Computed values

Within PET-OMat-S (machine-learned potential), AuFe2Sc3 (space group P4/mmm) is found to have a frequency of the lowest Γ-point optical mode (negative values denote imaginary frequencies) of 69.54 cm^-1.
Co4NiPt4 (space group I4/mmm) was studied in SevenNet-0 (machine-learned potential), where its frequency of the lowest Γ-point optical mode (negative values denote imaginary frequencies) equals 66.86 cm^-1.
K3Se3TaTe (space group Cmc2_1) was studied in PET-OMat-S (machine-learned potential), where its frequency of the lowest Γ-point optical mode (negative values denote imaginary frequencies) equals 29.38 cm^-1.
C8Si4TaTiW2 (space group Cm) was studied in PET-OMAD-S (machine-learned potential), where its frequency of the lowest Γ-point optical mode (negative values denote imaginary frequencies) equals 81.96 cm^-1.
Within PBEsol, HfNi3P4PdTi2 (space group Pm) is found to have a frequency of the lowest Γ-point optical mode (negative values denote imaginary frequencies) of 121.1 cm^-1.
PdSi2Zr2 (space group C2/m) was studied in SevenNet-0 (machine-learned potential), where its frequency of the lowest Γ-point optical mode (negative values denote imaginary frequencies) equals 75.57 cm^-1.
Within LDA, FeMnS2 (space group P-4m2) (remark: doubtful) is found to have a frequency of the lowest Γ-point optical mode (negative values denote imaginary frequencies) of 242.1 cm^-1.
Within PBEsol, C5Hf4Ta (space group I4/m) is found to have a frequency of the lowest Γ-point optical mode (negative values denote imaginary frequencies) of 150.6 cm^-1.
Within r²SCAN, Zn2HfZrN4 (space group P2/m) is found to have a frequency of the lowest Γ-point optical mode (negative values denote imaginary frequencies) of 49.93 cm^-1, a one-third of the trace of the high-frequency dielectric tensor of 8.583 and a polarization-averaged long-wavelength refractive index of 2.930.
Within PBEsol, BiLaO4 (space group C2/c) is found to have a frequency of the lowest Γ-point optical mode (negative values denote imaginary frequencies) of 92.28 cm^-1.
Within HSE06, CaPt2ZnSi (space group P4/nmm) is found to have a frequency of the lowest Γ-point optical mode (negative values denote imaginary frequencies) of 57.27 cm^-1.
Within EAM (force field), Ag2Au5Zr (space group I4/mmm) is found to have a frequency of the lowest Γ-point optical mode (negative values denote imaginary frequencies) of 56.39 cm^-1.
Ca2GaPd3 (space group R-3m) was studied in PBEsol, where its frequency of the lowest Γ-point optical mode (negative values denote imaginary frequencies) equals 87.14 cm^-1.
Within r²SCAN, AlB2-type VB2 (space group P6/mmm) (-2.4% biaxial strain in the (0001) plane, other dimensions held) is found to have a frequency of the lowest Γ-point optical mode (negative values denote imaginary frequencies) of 512.0 cm^-1.
Within PET-MAD-S 1.6 (machine-learned potential), ordered Mg0.2Cd0.8S0.8Se0.2 (space group Imm2) is found to have a frequency of the lowest Γ-point optical mode (negative values denote imaginary frequencies) of 38.16 cm^-1.
Within r²SCAN+D3(BJ), IrRbS2 (space group P-3m1) is found to have a frequency of the lowest Γ-point optical mode (negative values denote imaginary frequencies) of 74.32 cm^-1, a one-third of the trace of the high-frequency dielectric tensor of 7.694 and a polarization-averaged long-wavelength refractive index of 2.774.
Ga2Sr (space group P6/mmm) (+4.5% axial strain along [1-100] at fixed cross-section) was studied in r²SCAN (remark: doubtful), where its frequency of the lowest Γ-point optical mode (negative values denote imaginary frequencies) equals 65.89 cm^-1.
Within HSE06, F6LiTa (space group P4_2/mcm) is found to have a frequency of the lowest Γ-point optical mode (negative values denote imaginary frequencies) of -158.9 cm^-1.
Within PET-MAD-S 1.6 (machine-learned potential), AlAs2B4N3 (space group R3m) is found to have a frequency of the lowest Γ-point optical mode (negative values denote imaginary frequencies) of 92.07 cm^-1.
Ba3Ge2Zn2 (space group Immm) was studied in PET-MAD-S 1.6 (machine-learned potential), where its frequency of the lowest Γ-point optical mode (negative values denote imaginary frequencies) equals 48.40 cm^-1.
C4H6Cl10Si4 (space group P-1) (8 GPa) was studied in rVV10, where its frequency of the lowest Γ-point optical mode (negative values denote imaginary frequencies) equals 89.73 cm^-1.
Within rVV10, ordered ZrBr2.5Cl0.5 (space group Amm2) is found to have a frequency of the lowest Γ-point optical mode (negative values denote imaginary frequencies) of 53.08 cm^-1.
MnPt6Ta (space group P4/mmm) was studied in PET-OMat-S (machine-learned potential), where its frequency of the lowest Γ-point optical mode (negative values denote imaginary frequencies) equals 79.67 cm^-1.
Within PET-OMat-S (machine-learned potential), Ag2Br4CsTl (space group I222) is found to have a frequency of the lowest Γ-point optical mode (negative values denote imaginary frequencies) of 17.80 cm^-1.